- V2Ir3Mg [P4/mmm]: DFT-PBEsol lowest ω_opt(Γ) (< 0 if imaginary) 74.23 cm-1
- Zr2WS6 [C2/m]: r²SCAN+rVV10 DOS near EF (about ±0.2 eV) 0.542 states/eV per atom
- Ba2CaSeO6 [Fm-3m]: GW (G0W0 from r²SCAN) calculated smallest direct gap 5.068 eV
- Zr2TiRh3 [P4/mmm]: DFT-PBEsol lowest ω_opt(Γ) (< 0 if imaginary) 68.27 cm-1
- BaSrPtBr [P21/m]: DFT-PBEsol ΔHf -1.31 eV/atom
- ZrNbWN3 [P-3m1]: DFT-r2SCAN crystal density 10.43 g/cm^3, average nearest-neighbor distance ⟨dNN⟩ 2.181 Å, cell length a 2.989 Å, c lattice constant 16.88 Å, ⟨d⟩ from the W site to its 6 NNs 2.172 Å
- Er2AsO2 [I4/mmm]: mBEEF magnetic moment 1.18 μB per atom
- TiCuGaAl [Pmmm]: DFT-PBEsol average volume per atom 14.1 Å³ per atom